First-principles data

LaRh9Sc2 (space group C2/m), (100) face, 12.6 Å thick by WC (remark: doubtful: it includes the strain energy of another functional's geometry) -> surface energy σ 2.13 J/m2